Calculated properties

[WC] rutile RuO2: density of states within about 0.4 eV of the Fermi level = 0.686 states/eV per atom
[r2SCAN meta-GGA] InB4P5 in #8, neutral P vacancy (next to 3 B), supercell size: 30 atoms: density of states within about 0.4 eV of the Fermi level = 0.111 states/eV per atom
[DFT (PBEsol)] Fe2ZnAl in #123: density of states within about 0.4 eV of the Fermi level = 0.735 states/eV per atom, spin polarisation near the Fermi level = -55.89 %, largest spin moment on one atom = 2.082 μB
[MS-PBEl] Mo12Ir2PtAl in #25, neutral H in an interstitial position, supercell size: 32 atoms: density of states within about 0.4 eV of the Fermi level = 0.818 states/eV per atom
[DFT (PBEsol)] Ta5Mo3 in #25, neutral Mo vacancy (next to 4 Mo and 4 Ta), supercell size: 32 atoms: density of states within about 0.4 eV of the Fermi level = 0.879 states/eV per atom
[r2SCAN meta-GGA] Nb3Mo2Ru in Cmmm: density of states within about 0.4 eV of the Fermi level = 0.541 states/eV per atom
[DFT (PBEsol)] CaMg2La in #225, neutral antisite Mg on the Ca sublattice, supercell size: 32 atoms: density of states within about 0.4 eV of the Fermi level = 0.895 states/eV per atom
[DFT (PBEsol)] CaScPt2Ga2 in #164, neutral antisite Pt on the Ga sublattice, supercell size: 36 atoms: density of states within about 0.4 eV of the Fermi level = 0.581 states/eV per atom
[HSE06 hybrid DFT] LaRu2In2B in #123, P-on-B substitution, 1/4 substitution: density of states within about 0.4 eV of the Fermi level = 0.332 states/eV per atom
[HLE17] Co3Pd5 in #123, Ir-on-Co substitution (site 2 of 2), x_Ir = 8.33%: density of states within about 0.4 eV of the Fermi level = 0.638 states/eV per atom, spin polarisation near the Fermi level = -55.44 %, net spin moment of the cell = 27.95 μB, largest spin moment on one atom = 2.092 μB
[DFT (PBEsol)] Ti5VAlC3 in #160, neutral antisite Ti on the vanadium sublattice, supercell size: 40 atoms: density of states within about 0.4 eV of the Fermi level = 0.551 states/eV per atom
[r²SCAN+SOC] Ba2AgIn7 in #21, Sn-on-In substitution (site 1 of 5), 1/21 substitution: density of states within about 0.4 eV of the Fermi level = 0.342 states/eV per atom
[r2SCAN meta-GGA] ScZr2Zn3 in #123, neutral Zn vacancy (next to 4 Sc and 4 Zr), supercell size: 24 atoms: density of states within about 0.4 eV of the Fermi level = 0.775 states/eV per atom
[BEEF-vdW] Ta3VN3 in Fmm2: density of states within about 0.4 eV of the Fermi level = 0.495 states/eV per atom
[TM] rhombohedral V2O3, H-on-O substitution, x_H = 16.7%: density of states within about 0.4 eV of the Fermi level = 0.523 states/eV per atom, spin polarisation near the Fermi level = 50.79 %, net spin moment of the cell = 8.915 μB, largest spin moment on one atom = 2.070 μB
[OFR2] Co4Si5 in P21/m: density of states within about 0.4 eV of the Fermi level = 0.347 states/eV per atom